{"formula": "As1 Fe1 O6 V1", "sg": "P42nm", "case": "at 600 kelvin", "xc": "r2SCAN+U", "frequency below which heat is carried in 100 nm grains (50%) [cm-1]": 125, "frequency below which heat is carried in 100 nm grains (90%) [cm-1]": 311}
{"formula": "O1 Pr1 Sb1 Zn1", "sg": "P4/nmm", "case": "at 300 kelvin", "xc": "DFT (r2SCAN)", "frequency below which heat is carried in 100 nm grains (50%) [cm-1]": 67, "frequency below which heat is carried in 100 nm grains (90%) [cm-1]": 359}
{"formula": "Ba1 Mn1 O8 P2", "sg": "C2/m", "case": "at 600 kelvin", "xc": "r2SCAN+U", "frequency below which heat is carried in 100 nm grains (50%) [cm-1]": 148, "frequency below which heat is carried in 100 nm grains (90%) [cm-1]": 549}
{"formula": "X1-Er2SiO5", "case": "at 600 kelvin", "xc": "DFT (r2SCAN)", "frequency below which heat is carried in 100 nm grains (50%) [cm-1]": 62, "frequency below which heat is carried in 100 nm grains (90%) [cm-1]": 415}
{"formula": "Ca4PtO6", "sg": "R-3c", "case": "at 300 K", "xc": "DFT (r2SCAN)", "frequency below which heat is carried in 100 nm grains (50%) [cm-1]": 87, "frequency below which heat is carried in 100 nm grains (90%) [cm-1]": 277}
{"formula": "Cu1 F4 Na2", "sg": "P21/c", "case": "at 300 kelvin", "xc": "DFT (r2SCAN)", "frequency below which heat is carried in 100 nm grains (50%) [cm-1]": 75, "frequency below which heat is carried in 100 nm grains (90%) [cm-1]": 232}
{"formula": "Ba2 Fe1 Nb1 O6", "sg": "P63/mmc", "case": "at 600 kelvin", "xc": "r2SCAN+U", "frequency below which heat is carried in 100 nm grains (50%) [cm-1]": 62, "frequency below which heat is carried in 100 nm grains (90%) [cm-1]": 255}
{"formula": "Hf2 N2 S1", "sg": "P-3m1", "case": "at 600 kelvin", "xc": "DFT (r2SCAN)", "frequency below which heat is carried in 100 nm grains (50%) [cm-1]": 110, "frequency below which heat is carried in 100 nm grains (90%) [cm-1]": 298}
{"formula": "alpha-ZnP2O6", "sg": "C2/c", "case": "at 600 kelvin", "xc": "DFT (r2SCAN)", "frequency below which heat is carried in 100 nm grains (50%) [cm-1]": 163, "frequency below which heat is carried in 100 nm grains (90%) [cm-1]": 959}
{"formula": "ZnCoON", "sg": "P4/nmm", "case": "at 600 K", "xc": "DFT (r2SCAN)", "frequency below which heat is carried in 100 nm grains (50%) [cm-1]": 116, "frequency below which heat is carried in 100 nm grains (90%) [cm-1]": 333}
{"formula": "Ca1 Cu1 O2", "sg": "Cmmm", "case": "at 300 kelvin", "xc": "DFT (r2SCAN)", "frequency below which heat is carried in 100 nm grains (50%) [cm-1]": 129, "frequency below which heat is carried in 100 nm grains (90%) [cm-1]": 322}
{"formula": "Cu2CdSiTe2Se2", "sg": "Fmm2", "case": "at 300 K", "xc": "r2SCAN+rVV10", "frequency below which heat is carried in 100 nm grains (50%) [cm-1]": 37, "frequency below which heat is carried in 100 nm grains (90%) [cm-1]": 91}